Simulation summary

Ti2Ta (P6/mmm), (10-11) surface, 11.3 Å film; GGA-PBEsol (remark: doubtful: the cells may differ in a second way, such as a distortion that only some of them made, so their differences needn't come from the stated change); density of states within about 0.2 eV of the Fermi level: 1.986 states/eV per atom
Ni5InP (P4/mmm), neutral In vacancy, 28-atom cell; vdW-DF2; density of states within about 0.4 eV of the Fermi level: 0.913 states/eV per atom